With PBEsol+D3, we obtain for a 2D form of Bi5SbTe9 an IP of 5.32 eV.
With MACE-MPA-0 (machine-learned potential), we obtain for Zn4TeSeO2 [P-42m, tetragonal] a bulk modulus B of 75 GPa.